Simulation summary

surface-chlorinated monoclinic HfO2(-111) (Cl coverage: 9.2 atoms/nm²), reaction Hf(NMe2)2* + 2 Cl* → Hf vacancy + HfCl2(NMe2)2(g) at a top Hf atom (originally bonded to 4 O and 3 Cl), 1.31 nm² surface cell by ωB97M-V//r2SCAN+rVV10 (remark: not checked against measurements; includes the strain of a crowded layer; may include a rearrangement of the surface) -> desorption energy of the etching product 2.01 eV
amorphous form of HfF4, reaction Hf(C2H5)2* + 2 F* → Hf vacancy + HfF2(C2H5)2(g) at a top Hf atom (originally bonded to 6 F), 1.39 nm² surface cell by ωB97M-V//r2SCAN+rVV10 (remark: not checked against measurements; one site of one small amorphous model) -> desorption energy of the etching product 3.18 eV